DFT results

With r2SCAN+D3(BJ), we obtain for a neutral vacancy on the Sc sublattice in Mg2ScTaO6 (R3, #146) (supercell size: 40 atoms) a calculated widest gap in the density of states around EF of 3.398 eV and a calculated occupied-unoccupied gap of 1.018 eV.
With HISS, we obtain for YTlSSe (P6_3mc, #186) a calculated widest gap in the density of states around EF of 2.073 eV and a calculated occupied-unoccupied gap of 2.073 eV.
Calculations on Rb substituting for K in KFeO2 (I-42d) (1 in 8) with r2SCAN meta-GGA yield a calculated widest gap in the density of states around EF of 2.513 eV and a calculated occupied-unoccupied gap of 2.513 eV.
Calculations on ScNi2AsO6 (R3, #146) with HSE06 hybrid DFT yield a calculated widest gap in the density of states around EF of 4.292 eV, a calculated occupied-unoccupied gap of 4.292 eV and a largest single-site spin moment (m_max) of 1.709 μ_B.